{"formula": "Zr2Rh3Si", "sg": "R-3m", "case": "neutral Si-on-Rh antisite, 24-atom cell, from the pure elements", "xc": "DFT-HSE06", "remark": "doubtful: it includes the strain energy of another functional's geometry", "formation energy [eV]": 0.70}
{"formula": "Hf3SSeTe4", "sg": "P3m1", "case": "neutral Hf vacancy (next to 3 S), 36-atom supercell, referenced to the pure elements", "xc": "OFR2", "remark": "doubtful: it includes the strain energy of another functional's geometry", "formation energy [eV]": 4.77}
{"formula": "CdAuCs2O", "sg": "P-1", "case": "neutral Au antisite on the Cd site, 30-atom supercell, referenced to the pure elements", "xc": "DFT-r2SCAN", "formation energy [eV]": 0.62}
{"formula": "Cu3V4YO12", "sg": "Im-3", "case": "neutral O vacancy, 40-atom supercell, referenced to the pure elements", "xc": "DFT-PBEsol", "formation energy [eV]": 4.33}
{"formula": "CdZnO2", "sg": "Cm", "case": "neutral Cd vacancy (site 2 of 4), 32-atom cell, from the pure elements", "xc": "DFT-r2SCAN", "formation energy [eV]": 5.13}
{"formula": "BiPd6Zr", "sg": "P4/mmm", "case": "neutral Pd antisite on the Bi site, 32-atom supercell, referenced to the pure elements", "xc": "PET-MAD-S 1.6 (machine-learned potential)", "formation energy [eV]": 0.44}
{"formula": "Al2GaP3", "sg": "P3m1", "case": "neutral P vacancy (next to 4 Al), 24-atom supercell, referenced to the pure elements", "xc": "SevenNet-0+D3(BJ) (machine-learned potential)", "formation energy [eV]": 3.77}
{"formula": "In4AgMg5", "sg": "P4/mmm", "case": "neutral Mg antisite on the Ag site, 40-atom supercell, referenced to the pure elements", "xc": "DFT-r2SCAN", "formation energy [eV]": 0.64}